First-principles data

[rev-vdW-DF2] CH2C(O)CHCO(a) → CH2C(CH)O(a) + CO(a) on the rhodium (111) surface (remark: this method missed its lab check): transition-state energy relative to the adsorbed reactant = 0.82 eV
[r2SCAN+rVV10] wurtzite GaN with 4.17% Zn and 4.17% Hf on the cation sublattice, stress-free, one quasi-random Ga44Zn2Hf2N48 cell (remark: not checked against measurements): thickness-mode electromechanical coupling coefficient kt² = 2.1 %
[rev-vdW-DF2//r2SCAN+rVV10] hydroxylated TiO2 (anatase) (001), 4.7 terminal OH/nm^2, reaction O-H* + (O)2Ti(OiPr)2* → (O)3Ti(OiPr)* + iPrOH (later ligand exchange; following O-H* + Ti(OiPr)4 → O-Ti(OiPr)3* + iPrOH and then O-H* + O-Ti(OiPr)3* → (O)2Ti(OiPr)2* + iPrOH; the grafted Ti is bonded to two O of the surface), 1.28 nm² cell (remark: r2SCAN+rVV10 missed its lab check on barriers; may be largely strain): activation barrier = 0.45 eV, backward barrier from the adsorbed products = 0.12 eV, effective energy barrier including the desorption step (largest climb from any state to any later state) = 1.05 eV
[a collision-limit estimate on ωB97M(2)//PBE0-D3(BJ)] the gas-phase reaction Co(MeCp)(chd) → Co(chd) + MeCp, chd: 1,3-cyclohexadiene (remark: not checked against measurements; far from the other functionals; a ground state's spin is unsure): upper limit of log10 k∞ (k∞ in s⁻¹) at 200 °C = -47.5, upper limit of log10 k∞ (k∞ in s⁻¹) at 300 °C = -35.5, upper limit of log10 k∞ (k∞ in s⁻¹) at 400 °C = -27.0
[rev-vdW-DF2] SiClCH3 adsorbed on Si-terminated PtSi(011) (axes b < a < c): shortest Si_ads–Si_surf distance = 2.46 Å, shortest adsorbate-to-substrate Si–Pt bond distance = 2.48 Å, adsorbate C–H bond length = 1.10 Å, adsorbate C–Si bond length = 1.88 Å, adsorbate Si–Cl bond length = 2.12 Å
[HSE06 on r2SCAN geometries] amorphous multicomponent oxide with In, Ga and Zn cations in a mole ratio of 1:1:2, O atom (bonded to 1 In and 3 Zn; 3.86 Å from the defect) at interstitial H (charge +1; as a hydroxyl; nearest metals Zn at 2.2 Å, Zn at 2.5 Å, In at 2.6 Å, In at 2.8 Å and In at 2.8 Å) (remark: such values missed their lab check; a learned potential made the glass): ¹⁷O quadrupole coupling constant (C_Q) = -2.81 MHz
[ωB97M-V/SMD//B3LYP-D4] Si(OSiH3)3-GeH3 + H2O2 reaction in water (Si–Ge bond oxidation, cluster model of SiGe under native oxide), 3 further explicit waters, etchant at 1 mol/L, an alternative to the lowest path found, multistep oxidation (remark: this method missed its lab check; a structure keeps a stray imaginary mode; ωB97M-V's barriers for Ge and SiGe are far above those from measured etch rates): effective activation Gibbs energy at 25 °C (maximum rise above the lowest preceding minimum, reactants included) = 112.1 kJ/mol
[r2SCAN+rVV10] bare Mo(110), reaction [C4H9S]* + Mo(NMe2)4 → NMe2* + [C4H9S]Mo(NMe2)3 (Mo(NMe2)4 = tetrakis(dimethylamido)molybdenum) at a full inhibitor layer of butanethiol (bound by BuSH → C4H9S* + ½ H2; 5.9 per nm²), less one molecule per cell,, 1.54 nm² cell (remark: not checked against measurements; from a constrained structure, not a true saddle; its electronic state is in doubt): transition-state energy relative to the separated reactants = 5.86 eV, E_a from the adsorbed state = 6.38 eV
[RPBE ΔSCF on r2SCAN+rVV10 geometries] NiSi(010) (clean surface, Pnma indexing, b = shortest axis), surface Ni atom (bonded to 4 Si, and to N of the adsorbate; level with the adsorbate-free surface's top heavy atom) beside reacted NF3 (split into N (on Ni and Si) and 3 × F (on Si)), coverage 0.89 per nm² (remark: its lab check passed, but had no case like this; the thin slab distorts; the surface is metastable, as it has a lower form; other products may be lower): ΔBE(Ni 2p3/2) vs. the substrate peak = -0.98 eV
[BEEF-vdW on rescaled rev-vdW-DF2 geometries] substitutional F at a site 1.8 Å below the Ir(100) surface (remark: the same calculation in rev-vdW-DF2 missed its lab check on pure metals; the real surface reconstructs, unlike this one): substitutional formation energy E_f (μ_F from gaseous HF minus 1/2 H2, μ_Ir from bulk solid Ir) = 4.35 eV, segregation energy relative to the equivalent site 3.8 Å below the surface (negative if this site is favored) = 0.01 eV
[r2SCAN ΔSCF] amorphous multicomponent oxide with In, Ga and Zn cations in a mole ratio of 2:2:1, In atom (neighbours O at 2.12, 2.15, 2.19, 2.20, 2.22 and 2.35 Å; nearest metal Zn at 2.92 Å), defect-free, quenched sample 3 (remark: not checked against measurements; a learned potential made the glass): In 3d binding energy relative to the average for indium in the defect-free film = -0.26 eV
[r2SCAN meta-GGA] Al (space group Fm-3m, #225), in tension along [111], other stresses relaxed (remark: past the first instability in r2SCAN): volumetric strain at a tensile strain of 17.5% = 11.1 %, volumetric strain at a tensile strain of 20% = 13.0 %, volumetric strain at a tensile strain of 22.5% = 14.9 %, volumetric strain at a tensile strain of 25% = 16.9 %, volumetric strain at a tensile strain of 27.5% = 18.9 %, volumetric strain at a tensile strain of 30% = 21.0 %